Calculated properties

Al3As6Ga4P [R3m, #160] | r²SCAN | formation energy -0.54 eV per atom
GaO4Ru [P2_1/c, #14] | r²SCAN | formation energy -1.48 eV per atom
Ba4Hf3O10 [I4/mmm, #139], -1% uniaxial deformation along [001] | HSE06 | a-axis lattice constant 4.165 Å | lattice constant c 29.73 Å | theoretical density 8.014 g/cm3 | mean nearest-neighbour distance 2.232 Å | minimum first-shell coordination distance d_min of O 2.051 Å | distance from oxygen to the furthest atom in its first coordination sphere 2.088 Å
Ni2SnSb [Amm2] | PBEsol | theoretical energy gap 0.00 eV
LaPdSn4 [Cmcm, #63] | GAM (remark: doubtful: it includes the strain energy of another functional's geometry) | formation energy -0.36 eV per atom
BaCuGe2 [R-3m] | BLYP | volume 25.3 Å^3/atom
C5NbSi2Ti2 [P3m1, #156] | r²SCAN | a-axis lattice constant 3.238 Å | lattice constant c 13.47 Å | theoretical density 4.139 g/cm3 | mean nearest-neighbour distance 1.952 Å
Ag2ZnGeS2Se2 [Fmm2] | HSE06 | theoretical density 5.107 g/cm3 | mean nearest-neighbour distance 2.372 Å | a-axis lattice constant 7.678 Å | cell length b 7.920 Å | lattice constant c 12.32 Å | average distance from the Zn site to its 4 nearest neighbors 2.443 Å